First-principles data

4H-silicon carbide, La_C, 4H, h-site C, charge +2, 1 unpaired electron, La off-site, no free-carrier scattering, 1×10²⁰ cm⁻³, direction-averaged
functional: HSE06 (partly with r2SCAN force constants) + T-matrix and Boltzmann transport
remark: the same calculation in r2SCAN missed its lab check on dopants that give free carriers; the defect's scattering is probably a little low; leaves out scattering by the defect's spin or reorientation; from a small supercell, whose images affect the defect strongly
lattice thermal conductivity at 300 K with a boundary scattering length of 20 nm: 21.6 W/(m K)
lattice thermal conductivity at 300 K with a boundary scattering length of 100 nm: 40.7 W/(m K)
lattice thermal conductivity at 300 K with a boundary scattering length of 1000 nm: 60.8 W/(m K)

β-Ga2O3 (C2/m), Sr on Ga's site, octahedral Ga site, charge -1, no free-carrier scattering, 1e20 defects/cm³, axes b < c < a
functional: r2SCAN + T-matrix and Boltzmann transport
remark: this method missed its lab check on dopants that give free carriers; the defect's scattering is probably a little low
κL along a at 300 K: 10.9 W/(m K)
lattice contribution to the thermal conductivity along [010] at 300 K: 17.4 W/(m K)
lattice thermal conductivity perpendicular to the ab plane at 300 K: 13.6 W/(m K)

ZnInGaO4 (R3m), As on O's site, ordered model, (1 Ga + 3 Zn)-coordinated O site, charge -1, no free-carrier scattering, averaged over directions
functional: r2SCAN + T-matrix and Boltzmann transport
remark: this method missed its lab check on dopants that give free carriers; the defect's scattering is probably a little low; the change in the bonds probably reaches beyond the atoms calculated; the real, disordered material conducts heat much less well
300 K lattice thermal conductivity at a defect density of 1E17 cm-3: 24.0 W/(m K)
κL at 300 K with 1 × 10¹⁸ defects/cm³: 23.8 W/(m K)
lattice thermal conductivity at 300 K for a defect concentration of 1 × 10¹⁹ cm⁻³: 22.4 W/(m K)
lattice thermal conductivity κL (300 K, 1e20 defects/cm³): 17.1 W/(m K)
κ_lat(300 K) at a defect concentration of 1×10²¹ cm⁻³: 9.51 W/(m K)

zinc-blende GeSi (F-43m), Mg on Si's site, ordered model, neutral, 2 unpaired electrons, 1e20 defects/cm³
functional: HSE06 (partly with r2SCAN force constants) + T-matrix and Boltzmann transport
remark: the same calculation in r2SCAN missed its lab check; leaves out scattering by the defect's spin or reorientation; the change in the bonds probably reaches beyond the atoms calculated; rough, as its electronic state depends on the k-points; the real, disordered material conducts heat much less well
κL (300 K, defect mass perturbation only): 132 W/(m K)
κ_lat at 300 K with the defect modeled as a pure force-constant perturbation: 42.3 W/(m K)

wurtzite aluminum nitride, Ta_Al, net charge +1, 1 unpaired e⁻, 1E20 defects/cc, free-carrier scattering omitted
functional: HSE06 (partly with r2SCAN force constants) + T-matrix and Boltzmann transport
remark: the same calculation in r2SCAN missed its lab check on dopants that give free carriers; the defect's scattering is probably a little low; leaves out scattering by the defect's spin or reorientation; from a small supercell, whose images affect the defect strongly; the force constants are rough
lattice thermal conductivity perpendicular to the c axis at 300 K: 98.9 W/(m K)
lattice thermal conductivity along the c axis at 300 K: 107 W/(m K)

bixbyite In2O3 (Ia-3), Ba on In's site, S6-symmetric In site, charge -1, no free-carrier scattering, 1e20 defects/cm³
functional: PBEsol (partly with r2SCAN force constants) + T-matrix and Boltzmann transport
remark: the same calculation in r2SCAN missed its lab check on dopants that give free carriers; rough, as an atom is too loosely held to be harmonic
κL (300 K, defect mass perturbation only): 12.7 W/(m K)

cassiterite (tin dioxide), P_O, q = +3, P relaxed off-site to a vacancy–interstitial-like geometry, no electron–phonon scattering, defect density 1e20 cm⁻³, isotropic average
functional: PBEsol (partly with r2SCAN force constants) + T-matrix and Boltzmann transport
remark: the same calculation in r2SCAN missed its lab check on dopants that give free carriers; the defect's scattering is probably a little low
κ_lat at 300 K with the defect modeled as a pure force-constant perturbation: 17.0 W/(m K)

diamond (carbon), Ru_C, charge state +1, 1 unpaired electron, free-carrier scattering neglected
functional: r2SCAN + T-matrix and Boltzmann transport
remark: this method missed its lab check on dopants that give free carriers; leaves out scattering by the defect's spin or reorientation; rough, as its electronic state depends on the k-points; sensitive to a small gap between the defect's levels
300 K lattice thermal conductivity at a defect density of 1E17 cm-3: 2310 W/(m K)
κL at 300 K with 1 × 10¹⁸ defects/cm³: 2140 W/(m K)
lattice thermal conductivity at 300 K for a defect concentration of 1 × 10¹⁹ cm⁻³: 1440 W/(m K)
lattice thermal conductivity κL (300 K, 1e20 defects/cm³): 471 W/(m K)